DFT results

| Crystal | Symmetry | Method | Result |
|---|---|---|---|
| La2Rh | Cmcm, no. 63 | DFT-r2SCAN | volume 29.2 Å³ per atom |
| La5YMg4 | P4/mmm | DFT-r2SCAN | mean Bader basin volume (La) 33.8 Å³; mean Bader basin volume (Y) 37.1 Å³; mean Bader basin volume (Mg) 29.9 Å³ |
| Mg5Zn3 | P63/mcm, no. 193 | DFT-r2SCAN | plasma frequency 5.04 eV; rms Fermi velocity 8.88 ×10⁵ m/s; resistivity times mean free path 18.4 ×10⁻¹⁶ Ω m²; lowest plasma frequency 4.93 eV; highest plasma frequency 5.25 eV; resistivity times mean free path along best axis 17.0 ×10⁻¹⁶ Ω m² |
| Pt6Ge2Si | P-62m, no. 189 | DFT-r2SCAN | permittivity at 633 nm (ε1) 13; permittivity at 633 nm (ε2) 30 |